First-principles data

a-Si0.66B0.18Ca0.16O0.59N0.78 / r2SCAN+rVV10 (remark: a learned potential made the glass) / mean bond length 1.852 Å / formation energy -1.872 eV/atom